First-principles data

With r²SCAN+rVV10, we obtain for La4RhPtBr2 (P2/m) a R at λ = 450 nm of 32 %, a R at λ = 550 nm of 30 %, a R at λ = 633 nm of 30 % and a R at λ = 650 nm of 33 %.
Calculations on Sr2Au3Ga4Sb (P-4m2) with r2SCAN meta-GGA yield a R at λ = 450 nm of 56 %, a R at λ = 550 nm of 54 %, a R at λ = 633 nm of 58 % and a R at λ = 650 nm of 58 %.
Calculations on LaMgAu4Ga2 (R-3m) with r2SCAN meta-GGA yield a R at λ = 450 nm of 55 %, a R at λ = 550 nm of 61 %, a R at λ = 633 nm of 67 % and a R at λ = 650 nm of 69 %.
Calculations on Pd8SnP2 (C2/m) with r2SCAN meta-GGA yield a R at λ = 450 nm of 48 %, a R at λ = 550 nm of 54 %, a R at λ = 633 nm of 56 % and a R at λ = 650 nm of 56 %.
Calculations on AgMn7O12 (Im-3) with r²SCAN+U yield a R at λ = 450 nm of 22 %, a R at λ = 550 nm of 19 %, a R at λ = 633 nm of 22 % and a R at λ = 650 nm of 22 %.
Calculations on Mg2CuSi2 (C2/m) with r2SCAN meta-GGA yield a R at λ = 450 nm of 58 %, a R at λ = 550 nm of 48 %, a R at λ = 633 nm of 45 % and a R at λ = 650 nm of 46 %.
With r2SCAN meta-GGA, we obtain for Hf3NbGa2 (Cmmm) a R at λ = 450 nm of 54 %, a R at λ = 550 nm of 51 %, a R at λ = 633 nm of 52 % and a R at λ = 650 nm of 52 %.
Calculations on TiRhIrGe (I-4m2) with r2SCAN meta-GGA yield a R at λ = 450 nm of 54 %, a R at λ = 550 nm of 52 %, a R at λ = 633 nm of 54 % and a R at λ = 650 nm of 54 %.